PET-OMat-S (machine-learned potential) gives orthorhombic niobium molybdenum silicide (NbMoSi4) (Cmmm) (remark: without LO-TO splitting) a highest-frequency Γ mode without LO–TO splitting of 378 cm-1.